First-principles data

P2Se3, two-dimensional (2D) nanosheet, uniaxial strain of +2% in the sheet plane, transverse to the shortest primitive vector | r2SCAN meta-GGA | ionization potential 5.6 eV
SnSSe, two-dimensional (2D) nanosheet | GGA-PBE | ionization potential 6.2 eV
ordered W0.5Mo0.5Se2, two-dimensional (2D) nanosheet | BLYP | ionization potential 5.0 eV
Bi2Se3, sheet | HSE06@PBE | ionization potential 6.3 eV
As3In2GaSe6Te3, sheet, on the lattice of Sb3In2GaSe6Te3 | GGA-PBEsol (remark: doubtful) | ionization potential 5.1 eV
HfZrS2Se2, sheet, -1.5% biaxial strain in its plane | PBE0@PBE | ionization potential 6.6 eV
GeSb2Se4, sheet | r2SCAN meta-GGA (remark: doubtful) | ionization potential 4.9 eV
ZnO, two-dimensional (2D) nanosheet | DFT-LDA | ionization potential 4.5 eV
ZrSSe, two-dimensional (2D) nanosheet | r2SCAN meta-GGA (remark: doubtful) | ionization potential 6.2 eV
As4P3Br3, two-dimensional (2D) nanosheet | HSE06@PBE (remark: doubtful) | ionization potential 5.8 eV
BAs, two-dimensional (2D) nanosheet | r2SCAN+D3(BJ) | ionization potential 5.1 eV
GaTe, two-dimensional (2D) nanosheet, both in-plane lattice constants changed by -0.75% | GGA-PBE | ionization potential 5.3 eV
BiAsSeTe2, two-dimensional (2D) nanosheet | DFT-LDA | ionization potential 5.0 eV
AuBr, two-dimensional (2D) nanosheet | PBE0@PBE | ionization potential 6.4 eV
MoS2, two-dimensional (2D) nanosheet | HSE06@PBE | ionization potential 6.1 eV
GeSb2SeTe3, sheet, +2.4% biaxial strain in its plane | r2SCAN meta-GGA (remark: doubtful) | ionization potential 5.3 eV